Formula & Space group & Case & Functional & Remark & Result \\
\hline
W(110)/a-Al2O3/W(110) stack with 6.2 extra O atoms per nm² & - & Al atom (bonded to 4 O at 1.75 to 1.88 Å and 1 H at 1.80 Å; bonded to the added H; 2.8 Å into the amorphous Al2O3 from the electrode's outer plane) at H on O's site (1.5 Å into the amorphous Al2O3 from the electrode's outer plane) in a stack & r2SCAN ΔSCF & atoms' shifts narrowly missed their lab check; one small model of the interface; the stack has a lower, rebuilt form; includes a wider rearrangement of the stack; atoms move off their sites; the shift's zero is unsure by a few tenths of an eV; the frozen core made Al's shifts 12% off in test molecules & Al 2p CLS vs. the mean BE 3–5.5 Å from the metal in defect-free a-Al2O3 -0.75 eV \\
wurtzite AlN & P6_3mc, hexagonal & P on the N site, charge +4, atom: Al with 4 N at 1.83 to 2.01 Å, 2 Al at 2.55 to 2.56 Å and 1 P at 2.57 Å, 2.6 Å from the defect & r2SCAN ΔSCF & such values missed their lab check, which had only other elements; metastable, as the same atoms form a lower defect; an unsure alignment & E_B(Al 2p) − E_B(Al 2p, perfect crystal) 2.12 eV; initial-state contribution to the Al 2p core-level shift relative to the perfect crystal 2.17 eV \\
non-crystalline Al2O3 layer over a non-crystalline InGa3Zn2O8 underlayer & - & Al atom (bonded to 4 O at 1.81 to 1.93 Å and 1 N at 1.84 Å; bonded to the added N; 3.4 Å into the amorphous Al2O3 from the interface) at an O vacancy with added N (charge 0; spin moment 1 μB; 5.2 Å into the amorphous Al2O3 from the interface) in a stack & HSE06 ΔSCF & atoms' shifts narrowly missed their lab check; one small model of the interface; the mean of any spin-split line; includes a wider rearrangement of the stack; the frozen core made Al's shifts 12% off in test molecules & core-level shift (CLS) of Al 2p from its mean binding energy inside the pristine (defect-free) amorphous Al2O3 -0.53 eV \\
Si3N4 on the polar faces of Al0.25Ga0.75N & - & Al atom (bonded to 1 H at 1.76 Å and 4 N at 1.94 to 1.99 Å; bonded to the added H; 4.0 Å into the Al0.25Ga0.75N from the interface at the N face (000-1) of Al0.25Ga0.75N) at interstitial H (charge -1; 4.6 Å into the Al0.25Ga0.75N from the interface at the N face (000-1) of Al0.25Ga0.75N) in a stack & HSE06 ΔSCF & atoms' shifts narrowly missed their lab check; one small model of the interface; the frozen core made Al's shifts 12% off in test molecules & Al 2p binding energy shift referenced to the average in the interior of defect-free Al0.25Ga0.75N -0.50 eV \\
non-crystalline Al2O3 layer over a non-crystalline SiO2 underlayer & - & Al atom (bonded to 3 O at 1.74 to 1.89 Å and 1 Al at 2.67 Å; 1.4 Å from the defect's centre; at the interface) at an O vacancy (charge 0; 0.5 Å into the amorphous Al2O3 from the interface) in a stack & PBEsol ΔSCF on HSE06 geometries & atoms' shifts narrowly missed their lab check; one small model of the interface; the frozen core made Al's shifts 12% off in test molecules & defect-induced shift in the Al 2p binding energy of the same atom -0.47 eV; initial-state contribution to the Al 2p core-level shift relative to the same atom without the defect 0.04 eV; final-state term of ΔE_B(Al 2p) relative to the same atom in the defect-free model -0.51 eV \\
h-BN & - & defect pair of C on the B site and Al on the B site, at the measured lattice, charge +1, atom: Al with 4 N at 1.74 to 2.04 Å, part of the defect & HSE06 ΔSCF on r2SCAN geometries & such values missed their lab check, which had only other elements & Al 2p core-level shift with respect to Al_B in the 0 charge state 1.31 eV \\
Al2O3 on (001)-oriented Si & - & Al atom (bonded to 4 O at 1.73 to 1.86 Å; 4.3 Å from the defect's centre; 3.2 Å into the amorphous Al2O3 from the interface) at a Si dangling bond (backed by two Si and one O) (charge -1; 0.6 Å into the Si from the interface) in a stack & HSE06 ΔSCF & atoms' shifts narrowly missed their lab check; one small model of the interface; the frozen core made Al's shifts 12% off in test molecules & core-level shift (CLS) of Al 2p from its mean binding energy inside the pristine (defect-free) amorphous Al2O3 -0.88 eV \\
Al2O3 on Al0.25Ga0.75N(0001) & - & Al atom (bonded to 1 O at 1.77 Å, 1 F at 1.79 Å and 2 N at 1.86 to 1.89 Å; bonded to the added F; 0.6 Å into the Al0.25Ga0.75N from the interface at the Ga face (0001) of Al0.25Ga0.75N) at an N vacancy with added F (charge 0; 0.6 Å into the Al0.25Ga0.75N from the interface at the Ga face (0001) of Al0.25Ga0.75N) in a stack & HSE06 ΔSCF & atoms' shifts narrowly missed their lab check; one small model of the interface; the glass has partly ordered; the frozen core made Al's shifts 12% off in test molecules & defect-induced shift in the Al 2p binding energy of the same atom 0.76 eV \\
amorphous Al2O3 on β-Ga2O3(-201) & - & Al atom (bonded to 4 O at 1.73 to 1.81 Å; 2.1 Å from the defect's centre; 4.0 Å into the amorphous Al2O3 from the interface) at an O vacancy (charge +2; 4.4 Å into the amorphous Al2O3 from the interface) in a stack & PBEsol ΔSCF on HSE06 geometries & atoms' shifts narrowly missed their lab check; one small model of the interface; the glass has partly ordered; the frozen core made Al's shifts 12% off in test molecules & defect-induced shift in the Al 2p binding energy of the same atom 1.58 eV; initial-state contribution to the Al 2p core-level shift relative to the same atom without the defect 1.56 eV; final-state term of ΔE_B(Al 2p) relative to the same atom in the defect-free model 0.02 eV \\
pseudomorphic Al0.25Ga0.75N on GaN(0001) & - & Al atom (bonded to 3 N at 1.87 to 1.90 Å; 1.9 Å from the defect's centre; 6.2 Å into the Al0.25Ga0.75N from the interface at the N face (000-1) of GaN) at an N vacancy (charge 0; spin moment 1 μB; 6.1 Å into the Al0.25Ga0.75N from the interface at the Ga face (0001) of GaN) in a stack & HSE06 ΔSCF & atoms' shifts narrowly missed their lab check; one small model of the interface; the alloy is an ordered stand-in; the mean of any spin-split line; includes a move of the unpaired electrons, which photoemission may not show; the frozen core made Al's shifts 12% off in test molecules & defect-induced shift in the Al 2p binding energy of the same atom 0.02 eV \\
polar-oriented Al0.25Ga0.75N with SiO2 overlayers & - & Al atom (bonded to 1 O at 1.80 Å and 3 N at 1.85 to 1.88 Å; bonded to the added O; 1.5 Å into the Al0.25Ga0.75N from the interface at the N face (000-1) of Al0.25Ga0.75N) at an N dangling bond (backed by two Ga and one Al) with O in place of the N (charge 0; 1.1 Å into the Al0.25Ga0.75N from the interface at the N face (000-1) of Al0.25Ga0.75N) in a stack & r2SCAN ΔSCF on HSE06 geometries & atoms' shifts narrowly missed their lab check; one small model of the interface; the frozen core made Al's shifts 12% off in test molecules & Al 2p binding energy shift referenced to the average in the interior of defect-free Al0.25Ga0.75N 0.15 eV \\
amorphous Al2O3 on bixbyite In2O3(001) & - & Al atom (bonded to 1 F at 1.73 Å and 4 O at 1.80 to 1.96 Å; bonded to the added F; 1.7 Å into the amorphous Al2O3 from the interface) at an O vacancy with added F (charge +1; 1.4 Å into the amorphous Al2O3 from the interface) in a stack & r2SCAN ΔSCF on HSE06 geometries & atoms' shifts narrowly missed their lab check; one small model of the interface; the frozen core made Al's shifts 12% off in test molecules & defect-induced shift in the Al 2p binding energy of the same atom 0.63 eV \\